Simulation summary

We ran DFT-HSE06 on a Si dangling bond (backed by three N) with added Cl near the interface of SiO2 on Si3N4 (6.8 Å deep in a-Si3N4, measured from interface 1) (remark: one site in one model; the site was built around H, so may be tight; a lower structure may be missing; not checked against measurements) and found that its passivation reaction energy (negative if exothermic) exchanging atoms with Cl2 molecules (Fermi level at mid-gap of amorphous Si3N4) is -0.84 eV and its passivation reaction energy (negative if exothermic) from HCl, releasing 1/2 H2 (Fermi level at mid-gap of amorphous Si3N4) is 0.14 eV.

We ran scalar-relativistic ωB97M-V on the S + S system (two neutral atoms in free space) (lowest-energy electronic solution found, classical scattering integral over the repulsive part of the pair potential, energy as ECM) (remark: not checked against measurements) and found that its momentum-transfer cross section (at 100 eV) is 3.18 Å², its momentum-transfer cross section (at 300 eV) is 1.76 Å², its momentum-transfer cross section (at 1000 eV) is 0.773 Å² and its momentum-transfer cross section (at 3000 eV) is 0.327 Å².

When the etch step F2(g) → F (on a further Si and a further Si) + F (on the site's own Si), with the surface's Si-Si parted (the first reaction of F2 near the Si-Ge back bond of (*Ge)2SiF2; once the site has reacted with 1 F2; Ge in place of three of the site's Si neighbours) on Si(100)-(2×1):F with one F on each dimer atom (1.18 nm² surface cell) is calculated with r2SCAN+rVV10 (remark: the saddle may be that of another motion), the F-F distance at the transition state (a bond that the reaction breaks) is 1.41 Å and the lower bound on the transition state's imaginary frequency is 57 cm-1.

We ran RPBE//r2SCAN+rVV10 on the reaction BuPO3H2 → O2P(OH)Bu* + H* (by O-H scission; BuPO3H2 = butylphosphonic acid) on bare Mo(110) (1.12 nm² cell) (remark: not checked against measurements) and found that its reaction energy (from the separated reactants to the adsorbed products, with the surface annealed) is -1.86 eV.

We ran PBE0-D3(BJ)//ωB97X-D3(BJ) on the prereaction complex for gas-phase formation of Al(NH2NH)(CH3)2 and HCl from Al(CH3)2Cl and N2H4 by protonolysis (singlet state) (remark: not checked against measurements) and found that its enthalpy at 298 K relative to the separated reactants is -123.4 kJ/mol.

When SiF3(N(SiH3)2) + H2O → SiF3(OH) + SiH3(NHSiH3) (in water) (in pure water, 1 M undissociated molecules, continuum solvation only) is calculated with PBE0-D3(BJ)/SMD//B3LYP-D4 (remark: checked against only a few measurements), the Gibbs energy of reaction at 25 °C is -36.5 kJ/mol.

We ran PBE0-D4//rev-vdW-DF2 on gaseous WSF4 in the saturated vapor over solid WSF4 (chain structure, space group Pca21, 8 formula units per primitive cell) (remark: the same calculation in rev-vdW-DF2 missed its lab check on differences between like compounds; melting and decomposition are ignored) and found that its mole fraction (at the temperature where the vapor pressure is 1 Torr) is 1.

We ran DD-PBE0 on r2SCAN+rVV10 geometries on (La, Ga) co-substituted perovskite CaTiO3 (1 La on Ca sites and 1 Ga on Ti sites per 8 formula units) (SQS, no configurational averaging, zero stress, space group: P1) (remark: not checked against measurements) and found that its theoretical band gap is 3.93 eV.

We ran PBEsol ΔSCF on r2SCAN+rVV10 geometries on a C atom (in C2H6In; bonded to 3 H and In; one of 2 alike) of reacted InMe3 (split into C2H6In (on O) and CH3 (on Si)) on non-crystalline SiO2 carrying 4.1 Si-CH3 terminations per nm² of surface (at a coverage of 0.69/nm²) (remark: not checked against measurements; one small patch, and a learned potential made the glass; other products may be lower) and found that its core-level C 1s binding-energy shift (relative to C bonded to 3 H and In in gaseous InMe3) is -0.20 eV.

We ran HSE06 on r2SCAN geometries on an O atom (bonded to 2 In, 1 Ga and 1 Zn; 2.85 Å from the defect) at an O vacancy (charge +2; the missing O was bonded to 2 In and 1 Ga; nearest metals Ga at 1.9 Å, In at 2.4 Å, In at 2.6 Å, Ga at 3.5 Å and Ga at 3.5 Å) in a-InGaZnO4 (cooling rate 270 K/ps) (remark: such values missed their lab check; a learned potential made the glass) and found that its quadrupole coupling C_Q of ¹⁷O is 4.00 MHz.

When the reaction HI* → H* + I* on Si-terminated TaSi2(10-12) is calculated with r2SCAN+rVV10//rev-vdW-DF2 (remark: not checked against measurements; the surface itself rearranges), the reaction energy (each species adsorbed separately) is -1.85 eV.

We ran DFT-r2SCAN on wurtzite GaN (stress-free, single domain) and found that its elastic constant C11 is 362 GPa, its elastic constant C12 is 132 GPa, its elastic constant C13 is 95 GPa, its elastic constant C33 is 399 GPa and its elastic constant C44 is 98 GPa.

When the isolated neutral Ni–Pb diatomic system (lowest-energy state found, with respect to the isolated atoms) is calculated with scalar-relativistic Hartree-Fock (remark: not checked against measurements; lacks spin-orbit coupling, which matters here), the interaction energy (1.6 Å apart) is 15.76 eV, the interaction energy (1.8 Å apart) is 7.173 eV, the interaction energy (2 Å apart) is 3.227 eV and the interaction energy (2.2 Å apart) is 1.161 eV.

When gaseous AlBr3 (name: aluminium tribromide) is calculated with ωB97M-V//ωB97X-D3(BJ), the Al 3s share of the extra electron's orbital in the relaxed anion is 36 %, the Br 4p share of the extra electron's orbital in the relaxed anion is 29 %, the Al 3p share of the extra electron's orbital in the relaxed anion is 26 %, the share of the extra electron's orbital in the relaxed anion that lies outside the free atoms' occupied shells is 8 % and the root-mean-square radius of the extra electron's orbital in the relaxed anion is 2.2 Å.

We ran rev-vdW-DF2//PBE0-D3(BJ) on the gas-phase reaction MoCl3 → MoCl2 + Cl and found that its reaction enthalpy at 298 K is 411.8 kJ/mol.

We ran PBEsol on HSE06 geometries on Mg incorporated on the Sn sublattice (MgSn) in rutile SnO2 (charge 0, spin 1, about C2v symmetry, nucleus: Mg with 6 O at 2.01 to 2.22 Å, part of the defect, 2.22 Å from the atom with the most spin) (remark: not a gapped ground state in this method) and found that its quadrupole coupling eQVzz/h of ²⁵Mg is 5.75 MHz and its net spin on the atom (in its Voronoi cell) is -0.007 electrons.